DFT results

compound; symmetry; system; functional; remark; result
Rh3CuAl4; Pmmm; -; MS-PBEl; -; density of electronic states g(E) within roughly 0.2 eV on either side of the Fermi level 0.397 states/eV per atom
ordered Sn0.2Si0.8; I-4m2, tetragonal; -; HSE06 hybrid DFT; -; calculated VBM–CBM gap 0.84 eV
Hf2TiSe6; C2/m; -0.5% uniaxial strain along [010]; HSE06+D3; -; volume per atom 24.4 Å³/atom
Ag7Al; Fmmm, orthorhombic; -; HSE06 hybrid DFT; -; volume per atom 17.3 Å³/atom
Ti6Co5Cu; Immm; -; EAM (force field); -; "G_VRH 30.20 GPa; Hill-averaged Young's modulus 83.91 GPa; ν (Hill average) 0.389; polycrystalline longitudinal elastic wave velocity vl 5.158 km s⁻¹; speed of sound (shear waves, polycrystal) 2.196 km s⁻¹; Debye temperature from elastic constants 304.7 K"
CaMnF6; Fm-3m, cubic; -; SevenNet-0 (machine-learned potential); -; volume per atom 17.4 Å³/atom
zircon-type YbAsO4; -; uniaxially strained by +3% along [001], zero transverse strain; HSE12; 4f levels left out; calculated VBM–CBM gap 6.27 eV
3R-AgScO2; -; -; PBEsol+U; -; "elastic constant C13 90.61 GPa; elastic constant C33 356.6 GPa; elastic constant C44 12.97 GPa; ν (Hill average) 0.366"
Co4Cu3; R-3m, rhombohedral; -; DFT (PBEsol); -; "unit-cell parameter a 2.471 Å; c-axis length 42.86 Å; D_calc 9.371 g/cm3; mean distance to the closest neighbouring atom 2.423 Å"
Co2Zn2CdSn; Amm2, orthorhombic; -; r2SCAN-L; -; density of electronic states g(E) within roughly 0.2 eV on either side of the Fermi level 0.527 states/eV per atom
ordered Zn0.75Hg0.25S0.75Te0.125Se0.125; Imm2, orthorhombic; -; HSE06 hybrid DFT; -; effective mass of electrons 0.15 mₑ
TaGe; P63/mmc, hexagonal; -; DFT-LDA; doubtful; average band velocity magnitude at EF 3.804 10⁵ m/s